Q: What does GGA-PBEsol give for oxygen-site nitrogen (N_{O}) in alpha-quartz silica (on 1 of 18 sublattice sites)?
A: The total spin moment per cell is 1 Bohr magnetons and the maximum site-projected spin moment is 0.512 Bohr magnetons.

Task: estimate the GGA-PBEsol result for Ta2NbC3 (space group #71).
Answer: average volume per atom 11 Å³/atom

Task: estimate the rev-vdW-DF2 result for selenium-site phosphorus (P_{Se}) (site 7 of 8) in Ta3MoSe8 (space group #8) (6.25% P-doped).
Answer: near-Fermi-level density of states (DOS, window half-width ≈ 0.4 eV) 0.597 states/eV per atom

Task: estimate the r²SCAN result for silicon-site aluminum (Al_{Si}) (site 2 of 2) in GeSi3O8 (space group #65) (on 1 of 6 sublattice sites).
Answer: ΔE_sub 0.9 eV